Calculated properties

formula, symmetry, system, functional, remark, result
"Nb/Ru(0001) (single adatom, B step, triangular microfacet)", -, -, r2SCAN+rVV10, the slab's magnetism may be an artefact, energy at the lower step edge relative to the terrace -0.699 eV
amorphous InGaZnO4 quenched at 270 K/ps, -, "O atom (bonded to 1 In, 1 Ga and 2 Zn; 2.89 Å from the defect) at an O vacancy (charge +2; the missing O was bonded to 1 In, 1 Ga and 1 Zn; nearest metals Zn at 1.9 Å, In at 2.2 Å, Zn at 2.5 Å, Ga at 3.1 Å and Zn at 3.4 Å)", r2SCAN, such values missed their lab check; a learned potential made the glass; includes a lasting rearrangement of the glass, ¹⁷O quadrupolar coupling constant C_Q 3.06 MHz; asymmetry parameter η of the electric field gradient tensor 0.77
Au (gold), Fm-3m, "freestanding nanowire (growth direction [110], diameter 2.3 nm), 69 atoms per unit cell", RPBE on rescaled r2SCAN geometries, this method missed its lab check on elements' work functions, electron work function 4.93 eV
"zinc-blende-type GaN alloyed with Be and Hf at cation fractions of 16.7% and 16.7%, respectively", -, "zero pressure, one Ga32Be8Hf8N48 SQS", r2SCAN+rVV10, -, ECN of N 3.9; average length of bonds to N 1.938 Å
Si (elemental silicon), Fd-3m, "brittle cleavage on a (111) plane containing an interstitial iron layer, Γ_Fe = 1.95 nm⁻² (1 per 4 primitive 2D cells), cell charge q = 0, cleaved between atomic planes spaced by 2.36 Å", r2SCAN, "not checked against measurements; may depend on the slab's thickness; less certain, as the guest may lift the face's reconstruction", relative shift of the relaxed separation work from the pure-crystal value -8.1 %; relaxed cleavage energy (sum over both faces) 2.78 J m-2
anatase titanium(IV) oxide, I4_1/amd, "Cu at the Ti position, total magnetic moment 3 μB for q = 0 and 2 μB for q = -1", r2SCAN, the same atoms are lower as another defect; from an extrapolated curve; such values missed their lab check, "E(q = 0, Req of q = -1) − E(q = 0, Req of q = 0) 0.69 eV; SHR in charge state 0, from the geometry of charge state -1 16"
Nb4 cluster adsorbed on monolayer MoSe2, -, not reacted with the substrate, HSE06+D3(BJ)//r2SCAN+rVV10, the same calculation in r2SCAN+rVV10 missed its lab check, energy of the heaped or upright form relative to the flat-lying form -0.75 eV
"MoS2 (2H polytype, P63/mmc) containing 7.7×10²⁰ Os atoms per cm³ on 4.17% of its Mo lattice sites", -, "layered bulk, q = 0 dopants in a periodic supercell, cell fixed at the host r2SCAN+rVV10 lattice, dopant site mm2, spin-orbit coupling not included", HSE06 on r2SCAN+rVV10 geometries, not checked against measurements; one dopant per cell can't show mixed charge states, number of free carriers each dopant contributes to the host bands 0.00
the reaction Si2H6* → SiH3SiH2* + H* on Si-terminated tetragonal MoSi2(112) precovered with 7.3 O per nm², -, 1.24 nm² cell, RPBE//rev-vdW-DF2, the surface itself rearranges; the layer rearranges into a lower form than its reference; counts from the reactant's rearranged layer; may include a further rebuilding of the surface; a lower path may have been missed, reverse activation energy relative to the separately adsorbed products 0.80 eV
bare Ir(111) surface, -, "C atom (bonded to 3 H and Al; C-Al 1.98 Å) of intact adsorbed AlHMe2, adsorbed at an areal density of 0.98/nm²", r2SCAN ΔSCF on r2SCAN+rVV10 geometries, "its lab check passed, but had no case like this; at best metastable, as a reacted form is lower", "C 1s BE (vs. EF, one-point calibration to experiment) 283.01 eV"
"hydroxylated α-cristobalite SiO2(101) (single silanols, 4.9 OH/nm²)", -, "reaction La-O-H* + TiCl4 → La-O-TiCl3* + HCl (next cycle's ligand exchange; following O-H* + LaCp3 → O-La(C5H5)2* + CpH and then O-La(C5H5)2* + H2O → O-La(C5H5)(OH)* + CpH and then O-La(C5H5)(OH)* + H2O → O-La(OH)2* + CpH; the grafted La is bonded to two O and two OH of the surface), calculated in a cell of 1.63 square nanometers", transition-state theory on RPBE//r2SCAN+rVV10, r2SCAN+rVV10 missed its lab check on barriers; a lower path may exist; the starting surface has a lower form, log10 of the first-order rate constant in s⁻¹ for barrier crossing from the adsorbed state at 100 °C 7.5; log10 of the first-order rate constant in s⁻¹ for barrier crossing from the adsorbed state at 200 °C 8.7; log10 of the first-order rate constant in s⁻¹ for barrier crossing from the adsorbed state at 300 °C 9.5; log10 of the first-order rate constant in s⁻¹ for barrier crossing from the adsorbed state at 400 °C 10.0
"ZrO2 + 6.25 at.% Sc + 6.25 at.% V (cation basis), orthorhombic Pbca, antipolar", -, "zero pressure, one Zr28Sc2V2O64 SQS", PBEsol, not checked against measurements, total energy difference with respect to the polar Pca2_1 polymorph 3.3 meV per formula unit
pristine C54 TiSi2(001), -, "C atom (in CH3AlCl2; bonded to 3 H and Al, and to Ti of the surface) of reacted AlMeCl2 (inserted into a surface bond), adsorbed at an areal density of 0.64/nm²", r2SCAN ΔSCF on r2SCAN+rVV10 geometries, "its lab check passed, but had no case like this; the thin slab distorts; the surface is metastable, as it has a lower form; other products may be lower", "C 1s BE (vs. EF, one-point calibration to experiment) 284.04 eV"
"polar orthorhombic (Pca21) HfO2 with Y on 12.5% of the cation sites and compensating vacancies on 3.12% of the O sites, with the dopants filling adjacent cation planes in turn, normal to the polar phase's b axis", -, "stress-free, Hf28Y4O62 cell, single domain, axis 1 the long one and 3 along the polarization as counted from fluorite", r2SCAN, not checked against measurements, piezoelectric constant e33 -0.99 C/m2; piezoelectric constant e31 -1.24 C/m2; piezoelectric constant e32 -1.26 C/m2; piezoelectric constant e15 -0.10 C/m2; piezoelectric constant e24 0.53 C/m2
gaseous RhH(PH2)Cl(CO), -, -, ωB97X-D3(BJ), -, electric dipole magnitude 3.31 D
vertically stacked bilayer of PtSSe over SnS2 (PtSSe ordered S-Pt-Se from below) in AbC BcA stacking, -, "stacking sequence read from the bottom up, capital letters denote anions, lattice-matched by strain", optB86b-vdW, not checked against measurements, "Δφ (electrostatic potential in vacuum, above minus below) 667.9 mV; wavenumber of the rigid-layer shear mode 18.3 cm^-1; rigid-layer LBM frequency 32.4 cm^-1"
gaseous In(NEtMe)2, -, name: bis(ethylmethylamido)indium, G0W0@ωB97X-D3(BJ)//ωB97X-D3(BJ), not checked against measurements, "vertical ionization energy from occupied level 13 (counted from the HOMO, degenerate levels as one) 15.2 eV; vertical ionization energy from occupied level 14 (counted from the HOMO, degenerate levels as one) 15.4 eV; vertical ionization energy from occupied level 15 (counted from the HOMO, degenerate levels as one) 15.7 eV; vertical ionization energy from occupied level 16 (counted from the HOMO, degenerate levels as one) 18.9 eV; vertical ionization energy from occupied level 17 (counted from the HOMO, degenerate levels as one) 19.1 eV; vertical ionization energy from occupied level 18 (counted from the HOMO, degenerate levels as one) 21.0 eV"
monoclinic ZrO2, P21/c, "Y on Zr's site next to interstitial H, charge -1, spin 1/2, about C1 symmetry, nucleus: Zr with 7 O at 2.08 to 2.26 Å, 3.24 Å from the atom with the most spin", PBEsol on HSE06 geometries, "hardly checked against measurements for such a metal; this charge is never the stable one; much of the isotropic part may be the PAW potential's error; the isotropic part is numerically unsure by about 3 MHz; the orbital term is left out, and may be large; the isotropic part lacks core polarization", ⁹¹Zr isotropic hyperfine coupling constant 19.5 MHz
dissociation of adsorbed SiF2(CH3)2 into adsorbed SiF(CH3)2 and F on Pt(111), -, -, harmonic transition-state theory on optB88-vdW//rev-vdW-DF2, the same calculation in rev-vdW-DF2 missed its lab check on barriers, log10 of the rate constant of the forward reaction in s⁻¹ at 200 °C -1.0; log10 of the rate constant of the forward reaction in s⁻¹ at 300 °C 1.3; log10 of the rate constant of the forward reaction in s⁻¹ at 400 °C 2.9; log10 of the backward rate constant in site⁻¹ s⁻¹ at 300 °C and unit coverages 12.0; log₁₀ of the surface reaction probability per collision from the gas phase at 300 °C -10.1
F-43m GaSb containing 5.5×10²⁰ cm⁻³ of In_Ga defects (3.12% of Ga sites), -, "regular array of uncharged dopant atoms, r2SCAN+rVV10-optimized cell of the undoped host, spin-orbit effects omitted", LAK on r2SCAN geometries, not checked against measurements, "CB group velocity divided by that of the pristine host, corrected for supercell folding and taken at the level one electron per impurity atom would reach 1; spectral weight of the unfolded conduction band at the level corresponding to one electron per dopant 98 %; In character of the conduction band at the Fermi level corresponding to one electron per dopant 0.8 %; host CB weight on the substitution site before doping (at EF for one electron per dopant) 1.5 %"
Cu2O, Pn-3m, "N on O's site, net spin 1 μB at charge 0 and 0 μB at charge -1", r2SCAN + one-dimensional multiphonon theory with HSE06 coupling, "from an extrapolated curve; other routes probably dominate; such values missed their lab check badly, and real capture can be far faster", direct MPE hole capture cross section at room temperature (initial charge -1) 8.5e-16 cm²
hydroxylated (001) surface of monoclinic HfO2 with 7.6 bridging OH groups per nm², -, "surface O atom (bonded to 2 Hf, and to Al of the adsorbate; 0.6 Å below the adsorbate-free surface's top heavy atom) beside the adsorbed product of the step O-H* + AlCl3 → O-AlCl2* + HCl, adsorbed at an areal density of 0.95/nm²", r2SCAN ΔSCF on r2SCAN+rVV10 geometries, "its lab check passed, but had no case like this; the product may have lower forms", "O 1s binding energy (referenced to the vacuum level of the adsorbate-free surface, calibrated to one measured line) 535.30 eV; O 1s chemical shift referenced to the substrate's own O 1s line 0.00 eV; initial-state O 1s chemical shift referenced to the substrate signal -0.38 eV; core-hole screening contribution to the O 1s BE shift relative to the substrate signal 0.38 eV"
amorphous In-Ga-Zn oxide (In:Ga:Zn = 3:1:1), -, "O atom (bonded to 2 In and 2 Zn at 2.00 to 2.12 Å), defect-free, quenched sample 7", LAK on r2SCAN geometries, such values missed their lab check; a learned potential made the glass, ¹⁷O quadrupolar coupling constant C_Q 2.02 MHz
amorphous InGaZnO_x (In/Ga/Zn molar ratio 1/2/1), -, "Ga atom (bonded to 4 O; 3.27 Å from the defect) at interstitial H (charge +1; as a hydroxyl; nearest metals Ga at 2.3 Å, Ga at 2.6 Å, In at 2.7 Å, Ga at 2.8 Å and In at 3.0 Å)", r2SCAN, such values missed their lab check; a learned potential made the glass, nuclear quadrupole coupling constant C_Q of ⁷¹Ga 23.9 MHz; asymmetry parameter η of the electric field gradient tensor 0.74
unmodified NiAl (110) surface, -, "ordered monolayer of the phosphonic acid C8H19O3P (R-PO(OH)2 → RPO3H* + ½ H2, R = octyl), grafting density 3.46 molecules/nm², 2 per simulation cell", rev-vdW-DF2, -, number of gauche defects in the chains 0 per cell; avg. no. of bonds to substrate 2 per molecule; bond length ⟨r(O_mol–Al_surf)⟩ 1.90 Å
SiC (carborundum), F-43m, "pulled along [100] under a steady isostatic pressure of 4 GPa, otherwise free to deform, stress and strain zeroed after pressurization", r2SCAN, -, true stress at 1% elongation 3.61 GPa; true stress at 2.5% elongation 9.20 GPa; true stress at 5% elongation 18.9 GPa; true stress at 7.5% elongation 29.0 GPa; true stress at 10% elongation 39.1 GPa; true stress at 12.5% elongation 49.1 GPa
Sc(acac)3 adsorbed on Al/Sc-terminated Al3Sc(111) precovered with 2.5 CH3CH(CH2)CH3 per nm², -, "2.03 nm² cell, acac: acetylacetonate", rev-vdW-DF2, this method missed its lab check on clean surfaces, chemisorption or physisorption energy (negative if bound) -2.35 eV; weakening of adsorption relative to the clean surface (positive if weaker) 0.57 eV
ordered Hf0.5Zr0.5O2, Pc, "F–N defect pair (F_O–N_O), polar orthorhombic, alternating Hf and Zr (001) layers, -1 charge state, spin 1/2, occupying the O site coordinated by 1 Hf and 2 Zr (average distance 2.11 Å) and the O site coordinated by 2 Hf and 2 Zr (average distance 2.19 Å), near-C1 point symmetry", r2SCAN on HSE06 geometries, -, spin population summed over all F atoms 0.02 electrons; spin population summed over all Hf atoms 0.14 electrons; spin population summed over all N atoms 0.00 electrons; spin population summed over all O atoms 0.28 electrons; spin population summed over all Zr atoms 0.56 electrons
ZnS in the cubic F-43m structure with 1.56% of the Zn atoms replaced by In (4.0×10²⁰ cm⁻³), -, "periodically doped with neutral impurities, r2SCAN cell parameters from before doping, excluding SOC", LAK on r2SCAN geometries, not checked against measurements, magnetic moment per dopant atom 1 Bohr magnetons; site-projected magnetic moment of In 0.30 Bohr magnetons; magnetic moment on the atoms neighboring In 0.40 Bohr magnetons
the reactant complex of the gas-phase addition Mo((CH3)3CN)2Cl2 + BH3 → MoH(BH2NC(CH3)3)((CH3)3CN)Cl2, -, singlet, ωB97M-V//ωB97X-D3(BJ), not checked against measurements, "H_rel (298 K, separated reactants as zero) -72.3 kJ/mol"
Pmc21 MgZnO2 doped with 2.6×10^21 cm^-3 Al on Zn sites (12.5% substitution), -, "ordered alloy supercell, periodic charge-neutral doping, pristine r2SCAN lattice constants, SOC not included", HSE06 on r2SCAN geometries, not checked against measurements, "EF − EC (rigid-band approximation, undoped host at the same electron concentration) 1.589 eV; electronic density of states at EF from the undoped band structure, rigidly filled with the same number of conduction electrons 3.3e+21 per eV per cm³"
N_O near the SiO2/GaN polar-face interfaces, -, "depth 0.7 Å in a-SiO2 from interface 1 with the Ga face (0001) of GaN, site with 2 Ga and 1 Si neighbours", HISS, one site in one model; shallow levels aren't counted, "q(EF = E_VBM), GaN 1 e; thermodynamically stable charge state at EF = E_CBM in GaN -1 e"